Computed values

When Hf-site Sc (Sc$_{Hf}$) in monoclinic HfO$_2$ (charge 0, spin 1/2, about C1 symmetry, nucleus: O with 3 Hf at 2.03 to 2.16 Å, 2.77 Å from the atom with the most spin) is calculated with hybrid DFT (HSE06) (remark: a lower, rearranged state exists), the principal ¹⁷O hyperfine value (smallest in size) is 0.44 MHz, the principal ¹⁷O hyperfine value (middle in size) is 0.85 MHz, the principal ¹⁷O hyperfine value (largest in size) is -26.0 MHz and the core-polarization part of the isotropic ¹⁷O hyperfine coupling is 7.45 MHz.
When Si-site Pb (Pb$_{Si}$) in alpha-quartz SiO$_2$ [P3$_2$21] (charge +1, spin 1/2, about C1 symmetry, nucleus: O with 1 Si at 1.70 Å and 1 Pb at 2.21 Å, with the most spin) is calculated with hybrid DFT (HSE06) (remark: HSE06, which gave the structure, may spread the hole too far), the principal ¹⁷O hyperfine value (smallest in size) is 76.4 MHz, the principal ¹⁷O hyperfine value (middle in size) is 81.8 MHz, the principal ¹⁷O hyperfine value (largest in size) is -297 MHz and the core-polarization part of the isotropic ¹⁷O hyperfine coupling is 107 MHz.